Simulation summary

## single Cu adatom on a pseudomorphic Zn bilayer on Cu(111)
transition-state theory on r²SCAN+rVV10 results
remark: not checked against measurements; the adatom is metastable, as it's lower once it enters or rearranges the surface; the added element's arrangement is assumed; only a scale, as the barrier is under 3 kT
k_hop per path along the easiest direction (T = 25 °C): 5.7e+11 s⁻¹
k_hop per path along the easiest direction (T = 100 °C): 7.6e+11 s⁻¹
k_hop per path along the easiest direction (T = 250 °C): 1e+12 s⁻¹
k_hop per path along the easiest direction (T = 400 °C): 1.3e+12 s⁻¹

## isolated Ru adatom on Ru(0001) with in-surface Zn at a concentration of 1/4 ML
transition-state theory on RPBE with PBEsol's prefactor results
remark: not checked against measurements; the added element's arrangement is assumed
k_hop per path along the easiest direction (T = 25 °C): 3.9e-10 s⁻¹
k_hop per path along the easiest direction (T = 100 °C): 1e-05 s⁻¹
k_hop per path along the easiest direction (T = 250 °C): 1.1 s⁻¹
k_hop per path along the easiest direction (T = 400 °C): 660 s⁻¹